DFT results

intermediate in the gas-phase ligand-exchange reaction MoOF<sub>4</sub> + AlH<sub>3</sub> → MoH(O)F<sub>3</sub> + AlH<sub>2</sub>F, in the singlet state, with the new bonds and those yet to be cleaved
functional: PW6B95-D3(BJ)//ωB97X-D3(BJ) (ωB97X-V for some structures)
remark: not checked against measurements
enthalpy relative to the separated reactants at 298 K: -135.7 kJ mol⁻¹

PH3 adsorbed on Si-terminated NiSi2(111)
functional: detailed balance with unit sticking on rev-vdW-DF2
remark: this method missed its lab check on binding energies
log10 of the desorption rate constant in s⁻¹ at 200 °C: 12.0
log10 of the desorption rate constant in s⁻¹ at 300 °C: 12.5
log10 of the desorption rate constant in s⁻¹ at 400 °C: 12.8

clean TiN(100) surface, reaction [C5HF6O2]* + Ru(EtCp)2 → EtCp* + [C5HF6O2]Ru(EtCp)* (Ru(EtCp)2 = bis(ethylcyclopentadienyl)ruthenium) at a full inhibitor layer of hexafluoroacetylacetone (enol) (bound by Hhfac → C5HO2F6* + ½ H2; 2.8 per nm²), surface cell area 1.78 nm², p = 10 Pa
functional: transition-state theory on rev-vdW-DF2//r2SCAN+rVV10
remark: not checked against measurements; from a constrained structure, not a true saddle; its electronic state is in doubt; with estimated vibrations
lg(k/s⁻¹) for the reaction starting from the adsorbed state, 250 °C: -71.1

thermal ALD of Rh on Rh(111) from Rh(hfac)(CO)2, then NH3, then H2, doses: 10 Pa for 2 s then 100 Pa for 10 s then 100 Pa for 10 s, with 5 s purges, hfac: hexafluoroacetylacetonate
functional: a mean-field microkinetic model on RPBE//rev-vdW-DF2 (worse than guessing on published processes)
remark: this model missed its lab check; the model has no sink for the precursor's carbon, so any that stays limits growth; self-limited growth; the cycles swing, perhaps falsely, and their mean is taken
net Rh growth per cycle at 300 °C: 0.19 atoms/nm²

NH<sub>2</sub>NH on Mo(110) with 1.7 preadsorbed (CH<sub>3</sub>)<sub>3</sub>CN per nm², in-plane cell area 1.75 nm²
functional: r2SCAN+rVV10//rev-vdW-DF2
remark: the same calculation in rev-vdW-DF2 missed its lab check on clean surfaces; the clean surface's cell may differ in width
adsorption energy difference from the bare surface (positive if weaker): 0.07 eV

lanthanum-doped tetragonal HfO<sub>2</sub> (space group P42/nmc) with La on 6.25% of its cation sites and compensating vacancies on 1.56% of its O sites, in-plane lattice fixed to the polar phase's (001) plane at -2% biaxial strain, most stable orientation of this phase, one Hf<sub>30</sub>La<sub>2</sub>O<sub>63</sub> special quasirandom structure
functional: r2SCAN+rVV10
remark: the tetragonal cell is distorted, and is tetragonal only on average
cell volume divided by the number of cation sites: 33.32 Å³
in-plane film stress, averaged over the two in-plane directions (tensile > 0): -5.7 GPa

bixbyite In2O3 [Ia-3], Cu on In's site, on the In site with 6 O neighbours at a mean 2.19 Å, net spin 2 μB at charge 0 and 1 μB at charge -1, in a metastable form at charge 0
functional: HSE06
remark: such energies were too low in their lab check
vertical luminescence energy for conduction-band electron capture, initial defect charge 0: 0.22 eV
vertical photoionization energy for electron emission from charge state -1: 2.06 eV

an N vacancy near the interface of Si3N4 on the polar faces of Al0.25Ga0.75N, 5.8 Å into the Al0.25Ga0.75N from interface 2, the N face, (000-1), of Al0.25Ga0.75N against Si3N4, at a site bonded to 2 Al + 2 Ga
functional: HSE06
remark: one site in one model; this method missed its lab check
ε<sub>vert</sub>(+2→+1) − E<sub>VBM</sub>(Al<sub>0.25</sub>Ga<sub>0.75</sub>N): 1.94 eV
structural relaxation energy after vertical charging, q = +2 to q = +1: 1.03 eV
configuration coordinate displacement ΔQ for the +2/+1 transition: 3.4 amu^½ Å

amorphous In-Ga-Zn oxide (In:Ga:Zn = 2:1:2), O atom (bonded to 1 In, 1 Ga and 2 Zn; 3.40 Å from the defect) at an O vacancy (charge 0; the missing O was bonded to 1 In, 1 Ga and 1 Zn; nearest metals Ga at 1.5 Å, Zn at 1.6 Å, In at 2.2 Å, Zn at 3.3 Å and Zn at 3.4 Å)
functional: HSE06 on r2SCAN geometries
remark: such values missed their lab check; a learned potential made the glass
NQCC C_Q for ¹⁷O: 1.79 MHz

bare α-Al<sub>2</sub>O<sub>3</sub>(0001) slab, ordered monolayer of the thiol C11H24OS (R-SH → RS* + H*, R = 11-hydroxyundecyl, H* on a surface anion), 2.56 molecules per square nanometre, with 1 in the computational cell
functional: rev-vdW-DF2
remark: not checked against measurements
reaction energy per molecule relative to the uncoated surface and gas-phase molecules (negative = favorable): -2.25 eV
area-normalised energy of reaction between the uncoated substrate and the vapour (negative when exothermic): -5.7 eV/nm²

bare Pt(111) surface, MoO2Cl2 adsorbed on a full inhibitor layer of acetylacetone (enol) (bound by Hacac → C5H7O2* + ½ H2; 2.4 per nm²), less one molecule per cell,, A = 1.67 nm² per cell
functional: transition-state theory on rev-vdW-DF2//r2SCAN+rVV10
remark: not checked against measurements; with estimated vibrations
Arrhenius activation energy for molecular desorption (400 °C): 1.42 eV
log10(k<sub>des</sub>/s⁻¹) for molecular desorption at 250 °C: 3.7
log10(k<sub>des</sub>/s⁻¹) for molecular desorption at 400 °C: 6.7
log10(k<sub>des</sub>/s⁻¹) for molecular desorption at 550 °C: 8.7

gaseous AlO2, name: aluminium dioxide
functional: ωB97M-V//ωB97X-D3(BJ)
O 2p component of the MO hosting the attached electron after geometry relaxation of the anion: 95 %
√⟨r²⟩ of the excess-electron orbital at the anion's equilibrium structure: 1.6 angstrom

the gas-phase reaction NbCl5(PMe3) → NbCl5 + PMe3
functional: CCSD(T)//PBE0-D3(BJ)
remark: not checked against measurements
bond-breaking enthalpy at 298 K: 129.1 kJ mol⁻¹

atomic Ni adsorbed on Al/Ni-terminated NiAl(110) precovered with 6.4 CH per nm², in-plane cell area 0.94 nm²
functional: optB88-vdW//rev-vdW-DF2
remark: the same calculation in rev-vdW-DF2 missed its lab check on clean surfaces; the layer rearranges into a lower form than its reference
ΔE<sub>f</sub> (reference: Ni(s)): 0.43 eV
adsorption energy difference from the bare surface (positive if weaker): -0.49 eV

bare Ru(0001), band of the rock of CH3 bonded to N (mixed with the antisymmetric N-C stretch of CH3 bonded to N; the 2nd highest in wavenumber of 4 such; 13 modes per cell) at the reacting site after the step Hf(NMe2)4 → Hf(NMe2)3* + NMe2*, 1.0 nm² cell
functional: r2SCAN+rVV10
remark: such values missed their lab check in r2SCAN+rVV10; the product may have lower forms
intensity-weighted band centre (harmonic): 1089 cm-1
harmonic frequency with H replaced by D: 851 cm-1

HNMe2 adsorbed on bare Si(100), with buckled dimers (p(2×2)), non-dissociative adsorption, θ = 0.85 nm⁻²
functional: r2SCAN+rVV10
distortion energy of the surface on adsorption: 0.25 eV
adsorbate distortion energy: 0.06 eV
interaction energy of the strained adsorbate and surface in the distortion/interaction analysis: -2.33 eV
E<sub>ads</sub>,nl (nonlocal dispersion part of the adsorption energy): -0.27 eV